Calculated properties

crystal  space group  method  E$_{form}$ [eV per atom]
Sc2InGa3N6  Pm  SOGGA  -0.72